DFT results

Task: estimate the optB88-vdW//r2SCAN+rVV10 result for the reaction HfCl4 → HfCl3* + Cl* at a full inhibitor layer of (dimethylamino)trimethylsilane (bound by SiMe3(NMe2) + H* → SiC3H9* + C2H7N; 2.5 per nm²) on a-HfO₂ with a surface OH coverage of 6.7 per nm² (slab cell with a surface area of 1.19 nm²) (remark: not checked against measurements; a higher saddle may lie on the way; from a constrained structure, not a true saddle; one patch of a glass that a learned potential made).
Answer: transition-state energy relative to the separated reactants -0.86 eV, surface reaction barrier starting from the adsorbed state 0.27 eV and TS energy on the inhibited surface relative to that on the uninhibited surface, each at its best site 1.14 eV

Task: estimate the DFT (r2SCAN) result for a Zn atom (bonded to 4 O; 3.96 Å from the defect) at an O vacancy holding one H (charge +1; as H on metal; the missing O was bonded to 2 Ga and 1 Zn; nearest metals Ga at 1.7 Å, Ga at 1.8 Å, Zn at 3.4 Å, Ga at 3.9 Å and In at 3.9 Å) in low-density a-InGaZnO₄ (ρ = 5.24 g/cm³) (remark: not checked against measurements; a learned potential made the glass; without the cell's charged background, about 0.2 eV higher per unit of positive charge; with the core hole its sign may differ).
Answer: initial-state Zn 1s core-level binding energy shift relative to the Zn average in the defect-free film -0.06 eV and initial-state Zn 1s core-level binding energy shift relative to the same atom in the defect-free structure 0.05 eV

Q: What does rev-vdW-DF2//PBE0-D3(BJ) give for the gas-phase reaction SiH3OCH(CH2N(CH3)2)(CH3) → SiH3OC(CH2)(CH3) + HN(CH3)2 (remark: not checked against measurements)?
A: The enthalpy change for the reaction at 298 K is 64.8 kJ/mol.

Q: What does DFT (r2SCAN) give for 3.5 Cl/nm² at the interface of two hcp Ru(0001) crystals (stacking from bottom to top, close-packed rows parallel) (remark: this method missed its lab check; an idealized interface; the parted faces rebuild; it has moments that may be an artifact; a lower structure may exist)?
A: The W_sep (weakest cleavage plane) is 3.23 J m-2.

Q: What does RPBE//rev-vdW-DF2 give for H loss from Ta(CH₃)₂(NH₃)Cl₂* to give Ta(CH₃)₂(NH₂)Cl₂* and H* on the N-terminated (101̄1) facet of epsilon-TaN (remark: this method puts whole depositions too far uphill)?
A: The reaction energy at infinite separation of the adsorbed species is -0.95 eV.

Task: estimate the PBEsol + Boltzmann transport with a constant relaxation time result for LuZnSn2 [P4/nmm] (r2SCAN structure) (remark: the same calculation in r2SCAN missed its lab check on Hall coefficients for a constant mean free path).
Answer: ordinary R_H at 295 K (H ∥ a, low-field limit, negative if electron-like) -0.071 ×10⁻¹⁰ m³/C, low-field ordinary R_H (295 K, H ∥ c) 0.274 ×10⁻¹⁰ m³/C and directionally averaged low-field Hall coefficient R_0 at T = 295 K 0.044 ×10⁻¹⁰ m³/C

Task: estimate the scalar-relativistic Hartree-Fock result for an isolated K⁰–Bi⁰ atom pair (most stable electronic state found within the spin-unrestricted approach) (remark: unlike r2SCAN's).
Answer: number of spin-up minus spin-down electrons with the atoms 0.6 Å apart 4 and number of spin-up minus spin-down electrons with the atoms 2.2 Å apart 2

Task: estimate the PBE0-D3(BJ)//ωB97X-D3(BJ) result for the gas-phase dissociative ionization e⁻ + AsH(NH2) → As(NH2) + H⁺ + 2 e⁻ (remark: not checked against measurements; a ground state's spin is unsure).
Answer: thermochemical onset at 0 K 16.47 eV

Task: estimate the r2SCAN+rVV10//rev-vdW-DF2 result for C15 ZrZn2 [Fd-3m] (remark: only collinear orders in a small cell were searched).
Answer: total magnetic moment per formula unit 1.11 μB and maximum local magnetic moment 0.96 μB

Task: estimate the transition-state theory on HSE06-D3(BJ)//r2SCAN+rVV10 result for the reaction O-H* + WCl5 → O-WCl4* + HCl on Cu₂O(100) with 5.6×10¹⁴ cm⁻² bridging OH (copper native oxide model) (1.43 nm² periodic slab, gas held at 10 Pa) (remark: r2SCAN+rVV10 missed its lab check on sticking probabilities; a lower, reacted state exists; with estimated vibrations).
Answer: log10 k_r (reverse reaction, k_r in s⁻¹) at 250 °C 6.7 and log10 of the reaction probability at 250 °C 0.0

Q: What does DFT (r2SCAN) give for wurtzite AlN with Sc on 16.7% of the cation sites ((0001) film at +3% biaxial strain, one quasi-random Al40Sc8N48 cell) (remark: the same calculation in HSE06 missed its lab check)?
A: The calculated band gap (counting any defect levels) is 3.7 eV.

Task: estimate the r2SCAN+rVV10 result for a Ge atom (bonded to 2 H, and to O of the surface) of intact adsorbed GeH2 on α-cristobalite SiO2(101) with 4.9 single silanols per nm² (coverage 0.61 per nm²) (remark: at best metastable, as a reacted form is lower).
Answer: germanium–hydrogen bond length 1.56 Å, germanium–oxygen bond distance to the surface 2.15 Å and vertical distance above the highest heavy atom of the adsorbate-free surface 1.1 Å

Q: What does r2SCAN+rVV10 give for the band of the umbrella of SiH3 bonded to Ge (one mode per cell) at the reacting site after the step SiH4(g) → SiH3* + H* (at the two atoms of one dimer (bare Si and bare Ge)) on otherwise H-covered Si(001)-2×1 (2.4 nm² cell) (remark: not checked against measurements; this method's intensities are noisy on Si and Ge, and weak ones by twofold or more; the product may have lower forms)?
A: The IR band intensity per simulation cell (electric field along the surface normal) is 130 km/mol.

Task: estimate the r2SCAN+rVV10 result for an S atom (bonded to C, and to Si and Ni of the surface) of intact adsorbed COS on clean NiSi(010) slab (Miller indices referred to the Pnma cell with b shortest) (adsorption density 0.89 nm⁻²) (remark: the thin slab distorts; the surface is metastable, as it has a lower form).
Answer: sulfur–carbon bond length 1.75 Å, sulfur–silicon bond distance to the surface 2.33 Å, sulfur–nickel bond distance to the surface 2.40 Å and vertical distance above the highest heavy atom of the adsorbate-free surface 1.9 Å

Q: What does DFT-PBEsol give for the band of the rock of NH2 bonded to Si (3 modes per cell) at the reacting site after the step N-H* + Hf(MeCp)2Me(OMe) → N-Hf(MeCp)2(OMe)* + CH4 on β-Si3N4(0001) with 6.0 NH2 and 6.0 NH per nm² (1.5 nm² cell) (remark: such values missed their lab check in r2SCAN+rVV10; the product may have lower forms)?
A: The intensity-weighted average harmonic wavenumber is 874 cm-1.

Q: What does ωB97M-V//ωB97X-D3(BJ) give for the gas-phase dissociation PHMe2 → PHMe + CH3 (remark: not checked against measurements)?
A: The BDE at 0 K is 3.11 eV.